1. HfTi3 in P63/mmc, (20-21) surface: r²SCAN+rVV10 surface formation energy 2.28 J/m2
2. K2CO3 in P63/mmc, (10-11) surface: r2SCAN meta-GGA surface formation energy 0.36 J/m2
3. monoclinic Cu2HgSnTe3S in Cm, (010)-oriented surface: r²SCAN+rVV10 surface formation energy 0.47 J/m2
4. PbSi<sub>7</sub>N<sub>10</sub> in Pc, (100) slab: r2SCAN meta-GGA surface formation energy 1.59 J/m2
5. Ca<sub>5</sub>Pt<sub>3</sub> in I4/mcm, (411) slab: r²SCAN+rVV10 surface formation energy 0.86 J/m2
6. Mo<sub>4</sub>Co<sub>2</sub>C in Fd-3m, (110) slab: r2SCAN meta-GGA surface formation energy 3.00 J/m2
7. Sc3Bi2P in P-3m1, (10-12) surface: r2SCAN meta-GGA surface formation energy 0.55 J/m2
8. LaTa7O19 in P-6c2, (10-12) surface: r2SCAN meta-GGA surface formation energy 1.29 J/m2